Simulation summary

PBEsol run on Ba2Se3 (Cmc21), neutral Se interstitial, 30-atom cell, Se-rich finished: formation energy = -0.15 eV
MACE-MPA-0 (machine-learned potential) run on Pd₂Ge (P31m), palladium-site vanadium (11-fold site), 1 in 18 finished: ΔE_sub = 1.09 eV